DFT results

| compound | symmetry | theory | net spin moment [Bohr magnetons per atom] |
|---|---|---|---|
| BaSi(PO4)2 | C2/m, #12 | hybrid DFT (HSE06) | 0.00 |
| Mg5Ir2Pt | I41/amd | DFT (r2SCAN) | 0.00 |
| Rb2CrSiTe4 | I222, #23 | DFT (r2SCAN) | 0.00 |
| K4OCl2 | I4/mmm, #139 | DFT (r2SCAN) | 0.00 |
| Ni2(PO4)F | C2/m, #12 | r²SCAN+U | 0.00 |
| Cs4CoO3 | Imm2, #44 | DFT (r2SCAN) | 0.00 |
| FeCrO3 | Pnma | DFT (r2SCAN) | 0.00 |
| Ag2CoSe2 | Ibam | DFT (r2SCAN) | 0.00 |